## ordered Ga0.8Al0.2Sb (I-4)
DFT (PBEsol) results
hole effective mass mh* harmonically averaged over directions: 0.050 m₀
Hill shear modulus: 30.92 GPa
polycrystalline Young's modulus (Hill): 77.50 GPa
stiffness matrix element C11: 87.59 GPa
stiffness matrix element C12: 31.54 GPa

## CrS2 (R3m), nanosheet, 1-layer
LAK results
hole effective mass mh* harmonically averaged over directions: 0.849 m₀

## Cs2HfBr4ClI (I4mm)
DFT-LDA results
hole effective mass mh* harmonically averaged over directions: 0.861 m₀

## NbCoSi (F-43m)
revTPSS results
hole effective mass mh* harmonically averaged over directions: 0.573 m₀

## ZrS2I2 (C2/m)
r2SCAN+D3(BJ) results
remark: doubtful: two programs disagree under rVV10
hole effective mass mh* harmonically averaged over directions: 1.859 m₀

## ScAsS3 (P2_1/m)
r2SCAN+D3(BJ) results
hole effective mass mh* harmonically averaged over directions: 0.704 m₀
Hill shear modulus: 21.08 GPa
polycrystalline Young's modulus (Hill): 53.18 GPa
Poisson's ratio (Voigt–Reuss–Hill average): 0.261

## ZrSn2S5Se (Cm), sheet, 2 layers
rVV10 results
hole effective mass mh* harmonically averaged over directions: 0.293 m₀

## Hf4TeS3H4Br4 (R3m)
r2SCAN+D3(BJ) results
hole effective mass mh* harmonically averaged over directions: 0.756 m₀
formation energy referenced to the R3m phases of HfSHBr and HfTeHBr: 4.739 meV per atom

## HfSn2SiO8 (Immm)
DFT (PBEsol) results
hole effective mass mh* harmonically averaged over directions: 1.609 m₀
Hill shear modulus: 94.17 GPa
polycrystalline Young's modulus (Hill): 245.7 GPa
highest Γ-point phonon frequency of the simulation cell: 830.3 1/cm
formation energy referenced to the Immm phases of Sn3SiO8 and Hf3SiO8: 13.46 meV per atom
Poisson's ratio (Voigt–Reuss–Hill average): 0.305

## SnGeSi4N8 (Pm)
DFT (PBEsol) results
hole effective mass mh* harmonically averaged over directions: 1.197 m₀
Hill shear modulus: 82.24 GPa
polycrystalline Young's modulus (Hill): 216.8 GPa
highest Γ-point phonon frequency of the simulation cell: 1056 1/cm
formation energy referenced to the P21/m phases of GeSi2N4 and SnSi2N4: 23.20 meV per atom
Poisson's ratio (Voigt–Reuss–Hill average): 0.318

## LuSbO4 (P4/nbm)
TASK results
hole effective mass mh* harmonically averaged over directions: 2.245 m₀

## CuTeSeCl (P2_1/c), nanosheet, 2 layers thick
r2SCAN+D4 results
hole effective mass mh* harmonically averaged over directions: 1.232 m₀

## Ca2WO3F4 (Cc)
DFT-LDA results
remark: doubtful
hole effective mass mh* harmonically averaged over directions: 7.001 m₀

## Cd3HgBeSTe4 (Pm)
DFT (PBEsol) results
remark: doubtful: the gap is so narrow that the bands may be inverted
hole effective mass mh* harmonically averaged over directions: 0.112 m₀

## BaSrAgSbO6 (I-4)
r2SCAN meta-GGA results
hole effective mass mh* harmonically averaged over directions: 1.858 m₀
Hill shear modulus: 44.26 GPa
polycrystalline Young's modulus (Hill): 118.1 GPa
Poisson's ratio (Voigt–Reuss–Hill average): 0.334
polycrystalline longitudinal elastic wave velocity vl: 5.225 km/s
isotropic aggregate VS: 2.606 km/s

## BaSrRu2Te2O12 (C2)
r2SCAN+rVV10 results
hole effective mass mh* harmonically averaged over directions: 1.992 m₀
largest on-site spin moment: 1.279 μB
formation energy referenced to the P312 phases of SrRuTeO6 and BaRuTeO6: 7.247 meV per atom

## MgCdSSe (Pm)
mBEEF results
remark: doubtful
hole effective mass mh* harmonically averaged over directions: 0.758 m₀

## AlGa4N3As2 (P1)
r2SCAN meta-GGA results
remark: doubtful
hole effective mass mh* harmonically averaged over directions: 0.323 m₀

## LuAlO3 (Pm-3m)
DFT (PBEsol) results
hole effective mass mh* harmonically averaged over directions: 0.721 m₀

## Ag4Si2SeSTe4 (Cm)
DFT (PBEsol) results
remark: doubtful: the gap is so narrow that the bands may be inverted
hole effective mass mh* harmonically averaged over directions: 0.517 m₀

## PdSe6I2 (P-1), nanosheet, 2 layers thick
rVV10 results
hole effective mass mh* harmonically averaged over directions: 1.266 m₀

## CdBr2 (R-3m), nanosheet, 1-layer
r2SCAN+D3(BJ) results
hole effective mass mh* harmonically averaged over directions: 0.912 m₀

## KLiCu2Br4 (I222)
r2SCAN meta-GGA results
hole effective mass mh* harmonically averaged over directions: 1.159 m₀

## RhAsP (P2_1/c)
r2SCAN meta-GGA results
hole effective mass mh* harmonically averaged over directions: 0.258 m₀